Simulation summary

* alpha-cristobalite SiO2 (101) surface, single silanol coverage 4.9 /nm², reaction O-SiH(NMe2)2* → O-SiH(NMeCH2)* + HNMe2 (hydrogen transfer between ligands; following O-H* + SiH(NMe2)3 → O-SiH(NMe2)2* + HNMe2; the grafted Si is bonded to one O of the surface), 1.63 nm² slab cell: RPBE//r2SCAN+rVV10 (remark: not checked against measurements; a lower path may exist; other bonds change too) reverse barrier (from the adsorbed products) 1.15 eV
* single cesium adatom on suspended monolayer WSe2 (1H polytype) without defects, relaxed adsorption geometry: r2SCAN+rVV10 Bader charge of Cs 0.89 e, shortest Cs-Se distance 3.51 Å
* the reaction AlCl2F* → AlCl2* + F* on Al-terminated Al3Ti(110): RPBE//rev-vdW-DF2 activation barrier from the adsorbed reactant 0.55 eV, energy of the transition state relative to the gas-phase reactant -0.82 eV
* reaction SiOCH(CH2N(CH3)2)(CH3)* → dmap* + Si* on Cu(111), dmap: 1-dimethylamino-2-propoxide: harmonic transition-state theory on r2SCAN+rVV10//rev-vdW-DF2 (remark: the same calculation in rev-vdW-DF2 missed its lab check on barriers) log10 of the forward rate constant in s⁻¹ (200 °C) 0.7, log10 of the forward rate constant in s⁻¹ (300 °C) 2.8, log10 of the forward rate constant in s⁻¹ (400 °C) 4.2, log10 of the backward rate constant in s⁻¹ (300 °C, per site at unit coverages) 8.1
* EtCOOH adsorbed on β-Si3N4(0001) with 6.0 NH2 and 6.0 NH per nm², molecularly adsorbed at 0.67 per nm²: r2SCAN+rVV10 (remark: not checked against measurements) adsorption energy (negative if bound) -0.78 eV
* gold (Au) (Fm-3m, #225), freestanding 3.1-nm-thick (111)-oriented thin film, 13 ML, T = 300 K, I ∥ [10-1], atomic-sphere projection: r2SCAN meta-GGA share of the ballistic conductance (layer 7 from the top) 7.7 %
* AlF adsorbed on Ru(0001): r2SCAN+rVV10//rev-vdW-DF2 (remark: the same calculation in rev-vdW-DF2 missed its lab check) adsorption energy (negative if bound) -3.41 eV, formation energy (against Al(s), HF(g) and H2(g)) -2.96 eV
* splitting of the germanium–oxygen bond in GeH3-OH by the joint action of HF and the H3O⁺ cation in water, associative reaction path, 1 M etchant as a preformed complex, 3 added explicit waters: B3LYP-D4/C-PCM (remark: this method missed its lab check; rough, as its top isn't a saddle) Gibbs energy rise at 25 °C (between the two points that set ωB97M-V's barrier) 8.0 kJ/mol
* bismuth substituting for selenium in a free-standing black-phosphorus-like puckered SnSe monolayer: r2SCAN+rVV10 (remark: an unsure charge correction; such values missed their lab check) transition level above valence band (+2/+1) -0.20 eV, transition level below conduction band (+2/+1) 1.59 eV, transition level relative to the vacuum level (+2/+1) -4.85 eV
* the gas-phase dissociative ionization e⁻ + SiF3(NCO) → SiF3 + NCO⁺ + 2 e⁻: PBE0-D3(BJ)//ωB97X-D3(BJ) (remark: not checked against measurements) thermochemical threshold energy at 0 K 17.08 eV
* reaction Ti(N(CH3)2)2Cl2(g) + 5/4 Al(CH3)3(g) → TiAl(s) + 1/4 Al(CH3)Cl2(g) + 2 CH3NCH2(g) + 3/2 CH3Cl(g) + 2 CH4(g): optB88-vdW//rev-vdW-DF2 (remark: this method missed its lab check, putting depositions too far uphill) electronic reaction energy 4.04 eV, reaction free energy with each gas at 1 bar (200 °C) 1.97 eV, reaction free energy with each gas at 1 bar (300 °C) 1.57 eV, reaction free energy with each gas at 1 bar (400 °C) 1.19 eV
* gaseous Cu(acac)2, 10 Pa in 100 Pa of N2, acac: acetylacetonate: unimolecular rate theory on PBE0-D3(BJ) (remark: the same calculation in ωB97M-V missed its lab check on main-group rates) log10 of an upper bound on the total one-step unimolecular decomposition rate in s⁻¹ (100 °C) -18.7, log10 of an upper bound on the total one-step unimolecular decomposition rate in s⁻¹ (200 °C) -11.6, log10 of an upper bound on the total one-step unimolecular decomposition rate in s⁻¹ (300 °C) -6.8, log10 of an upper bound on the total one-step unimolecular decomposition rate in s⁻¹ (400 °C) -3.0, temperature at which an upper bound on the total one-step unimolecular decomposition rate reaches 0.01 s⁻¹ 430 °C
* product complex of the gas-phase silylation Ir(EtCp)(chd) + SiH4 → Ir(SiH3)(chd) + EtCpH, singlet; EtCpH: 1-ethylcyclopentadiene, chd: 1,3-cyclohexadiene: ωB97X-D3(BJ) H-C distance (bond that the reaction forms) 1.10 Å, H-C Mayer bond order (bond that the reaction forms) 0.95
* wurtzite GaN with 16.7% Ca and 16.7% Hf on the cation sublattice, single-domain, fully relaxed Ga32Ca8Hf8N48 supercell, one special quasi-random structure: r2SCAN meta-GGA (remark: not checked against measurements) piezoelectric constant e33 1.29 C/m², piezoelectric constant e31 -0.56 C/m², piezoelectric constant e15 -0.27 C/m², piezoelectric constant e31,f of a clamped film -1.19 C/m²
* N on O's site in amorphous In-Ga oxide (In:Ga = 1:5), at an O site originally bonded to Ga at 1.85 Å, Ga at 1.86 Å, In at 2.18 Å: HSE06 (relaxed in HSE06) (remark: a learned potential made the glass; not checked against measurements, and a related check on crystals missed; the RPA puts such levels lower in energy; one site in one model) transition level below conduction band (+1/-1) 0.65 eV
* bare (100) face of TiN, reaction Mo(PhEt)2 → Mo(PhEt)* + PhEt* (Mo(PhEt)2 = bis(ethylbenzene)molybdenum) at a full inhibitor layer of pyridine (bound by pyridine → C5H4N* + ½ H2; 4.5 per nm²), less one molecule per cell,, surface cell area 1.78 nm², p = 10 Pa: transition-state theory on rev-vdW-DF2//r2SCAN+rVV10 (remark: not checked against measurements; from a constrained structure, not a true saddle; with estimated vibrations) log10 of the rate constant of the reaction from the adsorbed state in s⁻¹ (250 °C) -37.9